Simulation summary

Crystal	Space group	System	Method	Remark	Result
hexagonal BN	-	O(N)-B(N) complex, at the measured lattice, charge +1, atom: N with 3 B at 1.41 to 1.47 Å, 2.5 Å from the defect	r2SCAN ΔSCF	such values missed their lab check	N 1s XPS chemical shift relative to the defect-free host 1.35 eV; initial-state term of ΔEB(N 1s) (defective minus perfect crystal) 1.34 eV; screening contribution to the N 1s binding-energy shift with respect to the pristine crystal 0.01 eV
β-Si3N4	P63/m	C on Si's site next to Ti on Si's site, charge 0, atom: N with 1 C at 1.47 Å, 1 Si at 1.75 Å and 1 Ti at 1.92 Å, 1.5 Å from the defect	PBEsol ΔSCF on r2SCAN geometries	such values missed their lab check	N 1s core-level shift relative to the same site in the perfect crystal -0.05 eV; ΔEB(N 1s) relative to the perfect-crystal N site average -0.34 eV